Simulation summary

Within r²SCAN+rVV10, PdCoO2 delafossite (sheared by +3.6% between the [11-20] and [1-100] axes) is found to have a mean density of states in a window of roughly ±0.2 eV centred on EF of 0.124 states/eV per atom, an elastic strain energy of 3.962 meV atom⁻¹ and a shearing stress (τ) of 3.673 GPa.
Nb6Mo (C2/m) was studied in r²SCAN+rVV10, where its mean density of states in a window of roughly ±0.2 eV centred on EF equals 1.167 states/eV per atom.
tetragonal TaNbPd2 (P4/mmm) was studied in rMS-RPBEl, where its mean density of states in a window of roughly ±0.2 eV centred on EF equals 0.751 states/eV per atom.
Within DFT-PBEsol, monoclinic InBiS2 (P2/c) is found to have a mean density of states in a window of roughly ±0.2 eV centred on EF of 0.132 states/eV per atom.